Simulation summary

N₄TiW₃ (Pm-3m) was studied in r2SCAN, where its magnetic moment equals 0.00 μ_B/atom.
Within r2SCAN, Sr2Mg2Ta3Fe2Ni2Sb3As2S2 (I-4m2) is found to have a magnetic moment of 0.00 μ_B/atom.
AlKSn₅ (C2) was studied in r2SCAN+rVV10, where its magnetic moment equals 0.00 μ_B/atom.
Within r2SCAN, GaLa₂N₃ (Cmc2₁) is found to have a magnetic moment of 0.00 μ_B/atom.
Within r2SCAN+rVV10, BiKMg₂Se (Cmcm) is found to have a magnetic moment of 0.00 μ_B/atom.
Within HSE06, CdK₂Se₂SiTe₂ (Fmm2) is found to have a magnetic moment of 0.00 μ_B/atom.
Within r2SCAN, DyF₄Na (P3) (remark: 4f moments left out) is found to have a magnetic moment of 0.00 μ_B/atom.
Within r2SCAN, F₂NNb (Pmc2₁) is found to have a magnetic moment of 0.00 μ_B/atom.